First-principles data

Within r2SCAN meta-GGA, Ta in an interstitial position in cubic La2O3 (Ia-3, No. 206) is found to have a closest tantalum–oxygen distance, charge state +5 of 2.00 Å, a closest tantalum–oxygen distance, charge state +4 of 2.01 Å, a closest tantalum–oxygen distance, charge state +3 of 2.14 Å, a closest tantalum–oxygen distance, charge state +2 of 2.25 Å, a closest tantalum–oxygen distance, charge state +1 of 2.27 Å and a closest tantalum–oxygen distance, charge state 0 of 2.31 Å.